Simulation summary

- HF adsorbed on hydroxylated α-Al2O3(0001), with 5.1 terminal OH and 5.1 bridging OH per nm², coverage 0.73 per nm², reacted: split into F (on Al) and OH2 (with OH from the surface, unbound), 1 F-H bond opened: rev-vdW-DF2//r2SCAN+rVV10 (remark: not checked against measurements; other products may be lower) energy change on reactive adsorption of the gas-phase molecule (negative if exothermic) -1.36 eV
- N2O adsorbed on Mo(110)-(2×1)-O with 0.5 ML O in threefold hollows, coverage 0.89 per nm², reacted: split into N2 (on Mo) and O (on Mo), 1 N-O bond opened: vdW-DF2 (remark: not checked against measurements; other products may be lower) energy change on reactive adsorption of the gas-phase molecule (negative if exothermic) -4.30 eV
- AlMe2(OiPr) adsorbed on hydroxylated rutile SnO2(110), with 4.7 terminal OH and 4.7 bridging OH per nm², coverage 0.78 per nm², reacted: AlC5H14O (with H from the surface, on O): ωB97M-V//r2SCAN+rVV10 (remark: not checked against measurements; depends on the slab's thickness; counts from the monomer, though the vapour can be largely dimers) energy change on reactive adsorption of the gas-phase molecule (negative if exothermic) -2.33 eV
- SiHCl3 adsorbed on bare Si(100), with buckled dimers (p(2×2)), coverage 0.85 per nm², reacted: split into SiHCl2 (on Si) and Cl (on Si), 1 Si-Cl bond opened: RPBE-D3//r2SCAN+rVV10 (remark: the same calculation in r2SCAN+rVV10 missed its lab check; other products may be lower) energy change on reactive adsorption of the gas-phase molecule (negative if exothermic) -2.20 eV